{"compound": "Rh8Al", "space_group": "I4/mmm", "system": "(110) surface, thickness t = 11.3 Å", "method": "r2SCAN+D3(BJ)", "density of states within about 0.2 eV of the Fermi level [states/eV per atom]": 1.357}